Calculated properties

At the DFT (PBE) level, monoclinic Ba2LaBiO6 (P21/c, monoclinic) shows a calculated band gap of 1.93 eV. In the lab, Ba2LaBiO6 (phase not stated) shows an optical gap of 1.77 eV (powder, square-root (indirect-type) extrapolation, diffuse reflectance).